{"compound": "Be2BiGe2P3", "space_group": "C2, No. 5", "method": "r²SCAN+rVV10+SOC", "calculated minimum direct band gap [eV]": 0.682}
{"compound": "MoNbP4Ta2", "space_group": "P3m1, No. 156", "method": "DFT (r2SCAN)", "density of states N(E) averaged over approximately EF ± 0.2 eV [states/eV per atom]": 0.299}
{"compound": "alpha-MoTe2", "system": "at 2 GPa", "observed": "MoTe2 (P63/mmc) at ambient pressure: band gap 1.0 eV (single crystal, resistivity versus temperature)", "method": "hybrid DFT (HSE06)", "calculated band gap [eV]": 1.03}
{"compound": "AlBP2", "space_group": "Pmn21, No. 31", "method": "LC-ωPBE", "calculated band gap [eV]": 5.81}